Q: What does N12-SX give for Ge2BiNbO6 in R3?
A: The calculated energy gap is 2.75 eV.

Q: What does HSE06 hybrid DFT give for Ga3AlCO4 in Cc?
A: The calculated energy gap is 4.52 eV.